HSE gives SiC (Pbca) a calculated direct band gap of 3.24 eV. As measured, SiC (cubic, F-43m) has a smallest direct gap of 6.0 eV (300 K).
r²SCAN gives Be8(SeO5)(SeO4)7 (#1) a calculated direct band gap of 3.36 eV and a calculated band-gap energy (incl. SOC) of 3.37 eV.
r2SCANh gives K2CuGaS3 (#12) a calculated direct band gap of 3.57 eV, a calculated band-gap energy (incl. SOC) of 3.41 eV, a ρ_calc of 2.73 g/cm³ and an E_hull (compound itself excluded from the hull) of 39 meV per atom.
HSE predicts that SrSO4 (I41/amd) has a calculated direct band gap of 7.59 eV, a ρ_calc of 3.58 g/cm³ and an E_hull (compound itself excluded from the hull) of 39 meV per atom. When SrSO4 (celestine, Pnma) is measured, the density is 3.96 g/cm³.
HSE gives SrSc2O4 (Cmcm) a calculated direct band gap of 4.58 eV.
HSE gives BaPb2O3 (#147) a calculated direct band gap of 3.03 eV.
HSE predicts that CsMg4SbTe3 (P-3m1) has a calculated direct band gap of 1.71 eV and a calculated band-gap energy (incl. SOC) of 1.50 eV.
HSE gives ZnIn2GeN4 (#81) a calculated direct band gap of 1.13 eV and a calculated band-gap energy (incl. SOC) of 1.13 eV.
HSE gives Na4PbMgIn2Se2S6 (#10) a calculated direct band gap of 0.86 eV and a calculated band-gap energy (incl. SOC) of 0.40 eV.
HSE predicts that B2AsP (#156) has a calculated direct band gap of 3.06 eV and a calculated band-gap energy (incl. SOC) of 1.41 eV.
HSE gives Cs3Li2MgPSeS (#11) a calculated direct band gap of 2.49 eV and a calculated band-gap energy (incl. SOC) of 2.45 eV.
r2SCAN+rVV10 predicts that BaSc2ZrS6 (#12) has a calculated direct band gap of 2.29 eV.